Simulation summary

crystal, symmetry, system, functional, remark, result
tungsten (W), -, -0.75% (110) biaxial strain, EAM (force field), -, strain energy Es 3.209 meV per atom; avg. in-plane stress (+ = tension) -4.516 GPa
KLuS2, R-3m, +1.5% biaxial strain in the (10-10) plane, DFT-r2SCAN, -, strain energy Es 3.496 meV per atom; avg. in-plane stress (+ = tension) 1.478 GPa
Li₂PbMgP₂O₈, #147, uniaxial strain ε = -1.6% along [112̄0], CHGNet 0.3.0 (machine-learned potential), -, strain energy Es 0.729 meV per atom; σ_uniaxial (tensile > 0) -1.282 GPa
barium triselenide (BaSe₃), #113, "under biaxial strain of +2.25% in the (001) plane, other dimensions fixed", DFT-PBEsol, -, strain energy Es 7.331 meV per atom; avg. in-plane stress (+ = tension) 1.887 GPa
Ga₂Al₅As₇, #5, +3% (100) biaxial strain, PET-OMat-S+D3(BJ) (machine-learned potential), -, strain energy Es 14.82 meV per atom; avg. in-plane stress (+ = tension) 3.364 GPa
Mg2CdZn2O5, R3m, +0.75% biaxial strain in the (10-10) plane, PET-OMAD-S (machine-learned potential), -, strain energy Es 0.788 meV per atom; avg. in-plane stress (+ = tension) 1.340 GPa
Hf₂ZrSe₆, #164, +0.8% (0001) biaxial strain, SevenNet-0+D3(BJ) (machine-learned potential), -, strain energy Es 1.105 meV per atom; avg. in-plane stress (+ = tension) 0.917 GPa
Zn2SeTe, P3m1, +4.5% shear strain between [1-100] and [0001], DFT-PBEsol, -, strain energy Es 3.272 meV per atom; τ_shear 0.920 GPa
Ga₅AlP₆, #21, -2.4% (001) biaxial strain, GFN1-xTB (tight binding), -, strain energy Es 9.018 meV per atom; avg. in-plane stress (+ = tension) -2.790 GPa
B1 aluminum nitride, -, -2% (111) biaxial strain, DFT-r2SCAN, -, strain energy Es 16.70 meV per atom; avg. in-plane stress (+ = tension) -16.90 GPa
YGaAl₄N₆, #8, "under biaxial strain of +1% in the (001) plane, other dimensions fixed", DFT-PBE, -, strain energy Es 2.855 meV per atom; avg. in-plane stress (+ = tension) 3.880 GPa
ordered NiSi₀.₇₅Ge₀.₂₅, #6, uniaxial strain ε = +3% along [100], DFT-PBE, -, strain energy Es 4.731 meV per atom; σ_uniaxial (tensile > 0) 2.901 GPa
delta-molybdenum mononitride, #186, -2% (0001) biaxial strain, MACE-MPA-0 (machine-learned potential), doubtful, strain energy Es 20.42 meV per atom; avg. in-plane stress (+ = tension) -17.93 GPa
LaIr2, Fd-3m, +1.2% uniaxial strain along [110], DFT-PBEsol, -, strain energy Es 1.686 meV per atom; σ_uniaxial (tensile > 0) 2.402 GPa
MgZnSiO₄, #74, uniaxial strain ε = -1.2% along [001], SevenNet-0 (machine-learned potential), -, strain energy Es 0.863 meV per atom; σ_uniaxial (tensile > 0) -2.364 GPa
Cu2GaAlO4, P-3m1, +2% biaxial strain in the (0001) plane, DFT-r2SCAN, -, strain energy Es 8.351 meV per atom; avg. in-plane stress (+ = tension) 6.195 GPa
MgZn3O4, Pm, +1.5% biaxial strain in the (010) plane, PET-OMAD-S (machine-learned potential), -, strain energy Es 3.500 meV per atom; avg. in-plane stress (+ = tension) 3.182 GPa
Ge₂As₂Te₅, #164, +1% (0001) biaxial strain, rev-vdW-DF2, -, strain energy Es 1.416 meV per atom; avg. in-plane stress (+ = tension) 0.833 GPa
Fe2Co4InAl, R-3m, +2.4% biaxial strain in the (0001) plane, SevenNet-l3i5 (machine-learned potential), -, strain energy Es 15.24 meV per atom; avg. in-plane stress (+ = tension) 7.933 GPa
ordered Mg₀.₂Zn₀.₈O, #12, -1% (001) biaxial strain, MACE-MPA-0+D3(BJ) (machine-learned potential), -, strain energy Es 1.808 meV per atom; avg. in-plane stress (+ = tension) -2.984 GPa
CsLuS₂O₈, #12, +1.5% (100) biaxial strain, DFT-PBE, -, strain energy Es 0.856 meV per atom; avg. in-plane stress (+ = tension) 0.756 GPa
HfWCoSi₂, #119, "under biaxial strain of +3% in the (001) plane, other dimensions fixed", PET-OMat-S (machine-learned potential), -, strain energy Es 27.89 meV per atom; avg. in-plane stress (+ = tension) 9.139 GPa
GeSiN₂O, #4, -1.2% (001) biaxial strain, DFT (LDA), -, strain energy Es 3.008 meV per atom; avg. in-plane stress (+ = tension) -2.975 GPa
TiSn₂S₆, -, "sheet, +2.25% equibiaxial in-plane strain", PET-OMAD-S (machine-learned potential), -, strain energy Es 9.288 meV per atom; avg. in-plane σ2D (tension > 0) 1.707 N/m